First-principles data

According to harmonic transition-state theory on r2SCAN+rVV10//rev-vdW-DF2, the reaction N2H4* → 2 NH2* on Ru(10-15) precovered with 1.8 (EtCp) per nm² (1.69 nm² cell) (remark: the same calculation in rev-vdW-DF2 missed its lab check on clean surfaces' barriers; any barrier to entering the layer is left out) has a log10 of the reaction probability per collision from the gas (300 °C, if the layer doesn't block it) of 0.0. At the harmonic transition-state theory on RPBE//rev-vdW-DF2 level, the reaction MoOF4* → MoOF3* + F* on Mo(110) precovered with 10.7 O per nm² (1.12 nm² cell) (remark: the layer has a lower arrangement that the search missed; the layer rearranges into a higher form than its reference, and a lower one may exist) shows a log10 of the reaction probability per collision from the gas (300 °C, if the layer doesn't block it) of -6.9.